First-principles data

1. hydroxylated monoclinic ZrO$_{2}$ ($\bar{1}$11) facet with 4.5 μ-OH groups per nm², surface Zr atom (bonded to 6 O, and to O of the adsorbate; 1.7 Å below the adsorbate-free surface's top heavy atom) beside intact adsorbed iPrOH, adsorption density 0.75 nm⁻²: r2SCAN ΔSCF on r2SCAN+rVV10 geometries (remark: its lab check passed, but had no case like this; its calibration, in a metal, may not carry over; a bond of the surface opens; less sure for a transition metal in a compound) Zr 3d5/2 binding energy (referenced to the vacuum level of the adsorbate-free surface, calibrated to one measured line) 186.16 eV
2. bare (111)-oriented aluminum surface, Zr atom (bonded to 4 Cl, and to 4 Al of the surface) of intact adsorbed ZrCl4, adsorption density 0.91 nm⁻²: r2SCAN ΔSCF on r2SCAN+rVV10 geometries (remark: its lab check passed, but had no case like this; its calibration, in a metal, may not carry over; less sure for a transition metal in a compound) Zr 3d5/2 core-electron binding energy (CEBE) from E$_{F}$ on a scale anchored to one measured line 180.35 eV
3. hydroxylated α-Al2O3(0001), with 15.3 bridging OH per nm², Zr atom (in C9H17N2Zr; bonded to 2 N and 5 C, and to 3 O of the surface) of the adsorbed product of the step O-H* + ZrCp(NMe2)3 → O-Zr(C5H5)(NMe2)2* + HNMe2, coverage 0.73 per nm²: PBEsol ΔSCF on r2SCAN+rVV10 geometries (remark: its lab check passed, but had no case like this; its calibration, in a metal, may not carry over; the product may have lower forms; less sure for a transition metal in a compound) Zr 3d5/2 binding energy (referenced to the vacuum level of the adsorbate-free surface, calibrated to one measured line) 184.79 eV
4. gaseous zirconium tetrabromide (ZrBr4), Zr atom (bonded to 4 Br), isolated gas-phase molecule: RPBE ΔSCF on r2SCAN+rVV10 geometries (remark: its lab check passed, but lacked some of these elements; its calibration, in a metal, may not carry over; less sure for a transition metal in a compound) Zr 3d5/2 XPS binding energy on the vacuum scale with single-line experimental calibration 188.39 eV